| Formula | System | Method | Remark | ⁹¹Zr principal hyperfine coupling constant of smallest magnitude [MHz] | Intermediate-magnitude principal value of the ⁹¹Zr hyperfine tensor [MHz] | ⁹¹Zr hyperfine interaction tensor eigenvalue of greatest magnitude [MHz] |
|---|---|---|---|---|---|---|
| baddeleyite (ZrO$_2$) | native O interstitial, charge -1, spin 1/2, about C1 symmetry, nucleus: Zr with 8 O at 2.08 to 2.33 Å, 2.11 Å from the atom with the most spin | HSE06 | this charge is never the stable one; the isotropic part is numerically unsure by about 3 MHz; the isotropic part lacks core polarization | 14.8 | 15.4 | 16.2 |